Computed values

Task: estimate the RPBE//r2SCAN+rVV10 result for the reaction SbH3(g) → SbH2* + H* (dissociative adsorption; SbH2 goes to the Ga atom and H to the As atom) at two bonded surface atoms (bare Ga and bare As) on bare GaAs(110) surface (lateral cell area of 1.35 nm²) (remark: r2SCAN+rVV10 missed its lab check on barriers).
Answer: energy barrier measured from the adsorbed state 0.91 eV, ΔE<sub>TS</sub> with reactants at infinite separation as reference 0.88 eV and activation energy of the reverse reaction 0.64 eV

Q: What does binary-encounter-Bethe (BEB) theory on G0W0 levels//ωB97X-D3(BJ) give for gaseous HfCl4(OMe2) (name: tetrachloro(dimethyl ether)hafnium) (remark: not checked against measurements)?
A: The peak total electron-impact ionisation cross-section is 25.3 Å² and the electron energy at the peak of the ionisation cross section is 72 eV.

Task: estimate the HSE06 result for a near-interface O vacancy with added NH, for a-SiO<sub>2</sub> on a-InGaZnO<sub>4</sub> (d<sub>int</sub> = 3.3 Å (in a-InGaZnO<sub>4</sub>, from interface #1)) (remark: one site in one model; shallow levels aren't counted; the passivant doesn't stay bonded at the defect; includes a wider rearrangement of the stack; a more oxidized form may be more stable; its depth differs with its charge).
Answer: thermodynamically stable charge state with E<sub>F</sub> at the valence band maximum of amorphous InGaZnO<sub>4</sub> 6 e

Task: estimate the rev-vdW-DF2//r2SCAN+rVV10 result for the removal of one surface atom as GaCl3(g) on Cl-covered In<sub>0.5</sub>Ga<sub>0.5</sub>As(110) at a coverage of 5.5 Cl atoms/nm², starting from the clean surface (A = 1.46 nm² per surface cell) (remark: not checked against measurements; a rebuilt layer, which a real surface needn't reach; an upper bound; the alloy is an ordered stand-in).
Answer: E<sub>removal</sub> (easiest site found, any ligands from the surface) 2.20 eV

Q: What does r2SCAN+rVV10 give for the reaction Se-Se + CH3OH → Se-OCH3 + H-Se of one molecule with one Se-Se bond in amorphous GeSe<sub>2</sub> network (at one 2.35 Å bond picked as typical, with the attacked Se bonded to 1 Se and 1 Ge, and the leaving Se to 1 Se and 1 Ge at an angle of 100° to the bond, with the molecule beside it, before it reacts) (remark: a learned potential made the glass)?
A: The interatomic distance between the attacked and leaving selenium atoms is 2.35 Å, the d(Se–O) between the attacked atom and the O from the molecule is 4.20 Å, the d(O_molecule–H_transferred) is 0.98 Å and the r(leaving Se···transferred H) is 3.90 Å.

Q: What does r2SCAN ΔSCF on HSE06 geometries give for an added F atom (bonded to 1 Al at 1.79 Å; 2.2 Å into the amorphous Al2O3 from the interface) at an As dangling bond (backed by two Ga and one In) with added F (charge -2; 0.7 Å into the amorphous Al2O3 from the interface) in a stack of Al<sub>2</sub>O<sub>3</sub> film on the In<sub>0.5</sub>Ga<sub>0.5</sub>As(110) substrate (remark: atoms' shifts narrowly missed their lab check; one small model of the interface; the alloy is an ordered stand-in; the passivant doesn't stay bonded at the defect; the defect has rebonded away from its first site)?
A: The F 1s core-level energy below the In<sub>0.5</sub>Ga<sub>0.5</sub>As valence band maximum, with one-point calibration to experiment is 684.25 eV.

Q: What does r2SCAN give for Cl trapped at a vacancy of Si in Ni2Si in Pnma (Cl next to 9 Ni) (remark: not checked against measurements; the small cell strains the interstitial, raising its energy)?
A: The E<sub>b</sub> of interstitial Cl to the vacancy (no ZPE, E<sub>b</sub> > 0 for attraction) is 4.34 eV and the binding energy E<sub>b</sub> between the vacancy and the Cl interstitial (zero-point vibrations included, positive if binding is favourable) is 4.35 eV.

Task: estimate the harmonic transition-state theory on r2SCAN+rVV10//rev-vdW-DF2 result for H<sub>2</sub>(a) → 2 H(a) over Mo(321) predosed with I to 6.3 atoms/nm² (lateral cell area: 1.11 nm²) (remark: the same calculation in rev-vdW-DF2 missed its lab check on clean surfaces' barriers; an adsorbed state may be short-lived; getting through the layer probably has a higher barrier; the saddle is mainly another motion than the bond's breaking).
Answer: log10 of the forward rate constant in s⁻¹ at 200 °C 10.3, log10 of the forward rate constant in s⁻¹ at 300 °C 10.1 and log10 of the forward rate constant in s⁻¹ at 400 °C 9.9

Q: What does PBEsol at r2SCAN's lattice give for an interstitial oxygen atom adjacent to a carbon self-interstitial (O<sub>i</sub>–C<sub>i</sub>) in 4H-SiC in P6<sub>3</sub>mc, #186 (4H polytype, charge -1, Cs symmetry, local vibrational mode: the 3rd highest of 5 found about its light atoms, shared by the defect's C and O) (remark: may lie within the host's longitudinal optical band)?
A: The harmonic wavenumber is 1039 cm^-1.

Task: estimate the rev-vdW-DF2 on r2SCAN+rVV10 geometries result for one Br atom on free-standing monolayer h-BN with a four-atom hole (one N and its three neighbours) whose 6 rim atoms each carry one H (remark: barely checked against measurements).
Answer: BE at the most stable site (vs. gas-phase atom, positive if bound) 0.80 eV, energy relative to ½ Br<sub>2</sub>, at its deepest site 0.44 eV and deepest-site energy referenced to an adatom on the defect-free sheet -0.21 eV

Q: What does ωB97M-V/SMD//B3LYP-D4 with no outer waters give for the water-solvated [Fe(C<sub>2</sub>H<sub>3</sub>O<sub>2</sub>)<sub>3</sub>(H<sub>2</sub>O)<sub>3</sub>] complex (octahedral, sextet, ligand bound by 3 carboxyl O; ligand, in any protonation state: acetate)?
A: The highest occupied molecular orbital (HOMO) energy is -10.458 eV, the LUMO energy (may be a diffuse state) is -1.307 eV, the implicit solvation energy is -91.0 kJ mol⁻¹ and the molecular dipole moment is 2.94 D.

Q: What does LAK on r2SCAN geometries give for an O atom (bonded to 4 In at 2.09 to 2.29 Å) (the higher in coupling of 2 such) in amorphous In-Ga-Zn-O (In:Ga:Zn = 5:1:3) (quenched structure 6, no defects) (remark: such values missed their lab check; a learned potential made the glass)?
A: The ¹⁷O quadrupolar coupling constant C_Q is 2.20 MHz.

Task: estimate the r2SCAN on r2SCAN+rVV10 geometries result for a C atom (bonded to 3 H and N; one of 2 alike) of intact adsorbed SiMe3(NMe2) on fluorinated monoclinic HfO<sub>2</sub>(001) with 7.6 × 10¹⁴ bridging F atoms/cm² (surface concentration Γ = 0.95 nm⁻²) (remark: one of several forms of this termination; the surface is metastable, as it has a lower form).
Answer: Bader effective charge of carbon in the ground state 0.23 e, final-state Bader charge of C, including the core-hole charge -0.81 e, adsorbate Bader electron gain in the core-hole state (overstates charge transfer) 0.11 and spread of the C 1s initial-state shifts across like atoms (highest minus lowest) 0.25 eV

Task: estimate the harmonic transition-state theory on optB88-vdW//rev-vdW-DF2 result for the elementary step CH<sub>3</sub>C(O)<sub>2</sub>CHC(CH<sub>3</sub>)O* + O* → CH<sub>3</sub>C(O)<sub>2</sub>CHC(CH<sub>2</sub>)O* + OH* on Ir(100) (remark: the same calculation in rev-vdW-DF2 missed its lab check on barriers).
Answer: base-10 logarithm of the per-site forward rate constant in s⁻¹ at 200 °C and unit coverages 5.2, base-10 logarithm of the per-site forward rate constant in s⁻¹ at 300 °C and unit coverages 6.6, base-10 logarithm of the per-site forward rate constant in s⁻¹ at 400 °C and unit coverages 7.6 and log10 of the reverse rate coefficient in s⁻¹ per surface site at 300 °C, for unit coverages of the reacting species 1.0

Q: What does r2SCAN give for rhombohedral (R3m) InGaZnO<sub>4</sub> in which 6.25% of the Ga is replaced by Sc ([Sc] = 7.7×10²⁰ cm⁻³) (ordered uncharged dopants in a crystal with separate gallium and zinc layers, r2SCAN-optimized lattice of the undoped material, spin-orbit effects ignored) (remark: not checked against measurements)?
A: The conduction band velocity normalized to the undoped band's at the level one electron per dopant would reach (corrected for the dopant array's band folding) is 0.98, the unfolded conduction band (CB) weight at the Fermi level for an electron density equal to the dopant density is 98 %, the contribution of scandium orbitals to the conduction band at the hypothetical Fermi surface for one electron per dopant is 0.4 % and the projection of the pristine host conduction band onto the atom the dopant replaces, at the Fermi energy assuming one electron per dopant is 1.0 %.

Q: What does LAK on r2SCAN geometries give for an O atom (bonded to 2 In and 1 Ga; 3.67 Å from the defect) at interstitial H (charge -1; as a hydroxyl; nearest metals Zn at 2.4 Å, In at 2.6 Å, In at 2.7 Å, Ga at 2.9 Å and Zn at 2.9 Å) in amorphous In-Ga-Zn-O (In:Ga:Zn = 1:1:2) (remark: such values missed their lab check; a learned potential made the glass; it may ionize in a larger cell; metals trap two of the electrons, and in HSE06 such forms are almost never as stable as charge +1; includes a lasting rearrangement of the glass)?
A: The ¹⁷O quadrupolar coupling constant C_Q is 3.36 MHz.

Task: estimate the r2SCAN-D4/SMD//B3LYP-D4 result for aqueous-phase scission of the aluminum–arsenic bond in Al(OH)<sub>2</sub>(H<sub>2</sub>O)-AsH<sub>2</sub> (a molecular model for AlAs) by HBr (3 extra explicit H2O, [preassociated etchant] = 1 M, direct route, no adduct) (remark: this method missed its lab check; the change with temperature is unreliable; the metal has fewer neighbors than in many solids, so may react far more easily than its film; the metal may hold too few waters; ωB97M-V's barriers on metals are below measured ones).
Answer: log10 of the Eyring rate constant per bond (s⁻¹) at 80 °C and 1 M preassociated etchant 6.7

Q: What does HSE06 on r2SCAN geometries give for an O atom (neighbours Zn at 1.94 Å (which has 4 O), Zn at 1.95 Å (4 O), In at 2.11 Å (5 O); 3.9 Å from the defect) at an O vacancy (charge 0; the missing O was bonded to 1 In and 3 Zn; nearest metals Zn at 1.6 Å, Zn at 2.1 Å, Zn at 2.3 Å, In at 2.6 Å and Zn at 3.3 Å) in amorphous In-Zn mixed oxide with a molar In-to-Zn ratio of 1:5 (remark: such values missed their lab check; a learned potential made the glass)?
A: The ¹⁷O quadrupolar coupling constant C_Q is -3.89 MHz and the η (EFG) is 0.75.

Q: What does G0W0@ωB97X-D3(BJ)//ωB97X-D3(BJ) give for gaseous Cu(OH)2 (name: dihydroxocopper) (remark: not checked against measurements)?
A: The ionisation energy of occupied level 1, counted from the highest, degenerate levels grouped is 10.8 eV, the ionisation energy of occupied level 2, counted from the highest, degenerate levels grouped is 11.0 eV, the ionisation energy of occupied level 3, counted from the highest, degenerate levels grouped is 11.2 eV, the ionisation energy of occupied level 4, counted from the highest, degenerate levels grouped is 11.3 eV, the ionisation energy of occupied level 5, counted from the highest, degenerate levels grouped is 12.0 eV and the ionisation energy of occupied level 6, counted from the highest, degenerate levels grouped is 12.1 eV.

Q: What does rev-vdW-DF2 with HSE06 band edges give for interstitial As in PbZrO3 in Pbam (with the pure elements as reservoirs) (remark: a lower state may be missing; not checked against measurements)?
A: The defect formation energy at mid-gap is 3.08 eV and the most stable charge state with the Fermi level at midgap is 3 e.

Q: What does LDA give for polar Pca2₁ Hf<sub>0.5</sub>Zr<sub>0.5</sub>O<sub>2</sub> containing Er on 6.25% of cation sites together with compensating O-site vacancies on 1.56% of O sites (film constrained in plane to the (111) net of the polar phase, biaxially strained by +2%, own lowest-energy orientation, alloy modeled by one Hf<sub>15</sub>Zr<sub>15</sub>Er<sub>2</sub>O<sub>63</sub> SQS) (remark: not checked against measurements; 4f levels left out)?
A: The calculated band-gap energy (counting any defect levels) is 3.42 eV.

Q: What does PBEsol ΔSCF on r2SCAN+rVV10 geometries give for a Si atom (in SiH2; bonded to 2 H, and to O and Si of the surface) of reacted SiH2 (turned into H3OSi (with OH from the slab, on Si)) on Si(100)-(2×1) with one OH and one H coadsorbed on each dimer in a non-alternating arrangement along the row (surface concentration Γ = 0.85 nm⁻²) (remark: its lab check passed, but had no case like this; the surface is metastable, as it has a lower form; other products may be lower)?
A: The Si 2p3/2 BE (vs. E<sub>vac</sub> of the adsorbate-free surface, one-point calibration to experiment) is 104.97 eV and the Si 2p3/2 core-level shift with respect to the substrate line is 1.26 eV.

Q: What does r2SCAN give for MgF<sub>2</sub> in P4<sub>2</sub>/mnm, #136 (rutile structure, uniaxial tensile stress along [001])?
A: The ε<sub>trans</sub> (⊥ load, ⊥ [100]) at ε<sub>axial</sub> = +1% is -0.3 %, the ε<sub>trans</sub> (⊥ load, ⊥ [100]) at ε<sub>axial</sub> = +2.5% is -0.7 %, the ε<sub>trans</sub> (⊥ load, ⊥ [100]) at ε<sub>axial</sub> = +5% is -1.3 %, the ε<sub>trans</sub> (⊥ load, ⊥ [100]) at ε<sub>axial</sub> = +7.5% is -2.0 %, the ε<sub>trans</sub> (⊥ load, ⊥ [100]) at ε<sub>axial</sub> = +10% is -2.5 % and the ε<sub>trans</sub> (⊥ load, ⊥ [100]) at ε<sub>axial</sub> = +12.5% is -3.1 %.

Q: What does LDA give for AbbA BccB → AbbA CaaC sliding of GaSe-type Ga<sub>2</sub>SSe (Se-Ga-Ga-S from the bottom) on GaSe-type Ga<sub>2</sub>SSe (S-Ga-Ga-Se from the bottom) (bottom-up stacking notation, uppercase anions) (remark: not checked against measurements)?
A: The lattice constant a (taken from the isolated layer and kept fixed) is 3.620 Å, the change in electrostatic potential difference across the slab (vacuum above minus vacuum below) is 57.4 mV, the half the magnitude of the change in 2D out-of-plane polarization on switching is 0.254 pC/m, the barrier to relative in-plane translation of the layers is 12.63 meV per unit cell, the areal sliding energy barrier is 1.113 meV/Å^2 and the maximum interlayer shear stress is 270 MPa.

Task: estimate the ωB97M-V/SMD//B3LYP-D4 result for NH<sub>2</sub>O⁻-induced Si–Si cleavage of SiHF<sub>2</sub>-SiH<sub>3</sub> in water (cluster model for Si) (3 additional explicit water molecules, 1 M etchant, associative mechanism) (remark: this method missed its lab check; no saddle was found, so a constrained structure stands in for it).
Answer: electronic energy of the first transition state (Si-O bond formation) relative to the separated reactants -24.9 kJ mol⁻¹

Q: What does binary-encounter-Bethe (BEB) theory on G0W0 levels//ωB97X-D3(BJ) give for gaseous HNO3 (name: nitric acid) (remark: this method missed its lab check)?
A: The peak total electron-impact ionisation cross-section is 6.30 Å².

Task: estimate the r2SCAN+rVV10 result for an isolated Ir adatom on clean β-Mo<sub>2</sub>N(001) (remark: this method missed its lab check on barriers; a lower route may have been missed; a lower site may have been missed; the adatom is metastable, as it's lower once it enters or rearranges the surface; the slab's magnetism may be an artefact).
Answer: lowest-barrier direction's hop activation energy 1.389 eV and ΔE<sub>hop</sub>, second easiest direction 1.389 eV

Q: What does PBEsol give for the band of the Ga-O stretch of O bonded to Ga and Si (mixed with the Si-O stretch of O bonded to Ga and Si; 2 modes per cell) at the reacting site after the step O-H* + O-SiH2(NEt2)* → (O)2SiH2* + HNEt2 (earlier: SiH2(NEt2)2 binds at O-H and loses NEt2 as HNEt2) on a-InGaZnO<sub>4</sub> surface at a coverage of 6.9 OH/nm² (A<sub>cell</sub> = 1.2 nm²) (remark: such values missed their lab check in r2SCAN+rVV10; one small patch, and a learned potential made the glass; the product may have lower forms)?
A: The harmonic freq. (intensity-weighted avg.) is 529 cm^-1.

Q: What does r2SCAN-D4//ωB97X-D3(BJ) give for the reaction NbCl<sub>5</sub>(g) + Si<sub>2</sub>Cl<sub>6</sub>(g) → Nb(SiCl<sub>3</sub>)Cl<sub>4</sub>(g) + SiCl<sub>4</sub>(g) (remark: not checked against measurements)?
A: The heat of reaction ΔH at 298 K is 18.5 kJ mol⁻¹.

Q: What does HSE06 give for nitrogen at the oxygen position adjacent to magnesium at the aluminum position (N<sub>O</sub>–Mg<sub>Al</sub>) in θ-Al<sub>2</sub>O<sub>3</sub> (lowest formation energy configuration for each q) (remark: the supercell may bias an open shell's anisotropy; its two charges lie on unlike sites or axes; a charge isn't stable at this strain; not checked against measurements)?
A: The defect level E(+1/0) − E<sub>v</sub>, (001) biaxial strain of -2% is 1.965 eV.

Q: What does RPBE on r2SCAN geometries give for gallium at the nickel position (Ga<sub>Ni</sub>) in Ni<sub>2</sub>Al<sub>3</sub> in P-3m1, #164 (element-rich limits at μ<sub>i</sub> = μ<sub>i</sub>(pure element) or where a vacancy formation energy reaches zero, other compounds neglected) (remark: not checked against measurements)?
A: The heat of solution of bulk gallium at the Ni-rich limit is 1.57 eV and the heat of solution of bulk gallium at the Al-rich limit is 0.08 eV.

Task: estimate the HSE06 on r2SCAN geometries result for an O atom (bonded to 3 In and 1 Ga; 3.28 Å from the defect) at interstitial H (charge -1; as a hydroxyl; nearest metals In at 2.1 Å, In at 2.4 Å, In at 2.4 Å, In at 2.7 Å and In at 2.8 Å) in amorphous In-Ga mixed oxide with a molar In-to-Ga ratio of 2:1 (remark: such values missed their lab check; a learned potential made the glass; the structure isn't a minimum in HSE06; it may ionize in a larger cell; metals trap two of the electrons, and in HSE06 such forms are almost never as stable as charge +1).
Answer: ¹⁷O quadrupolar coupling constant C_Q -1.97 MHz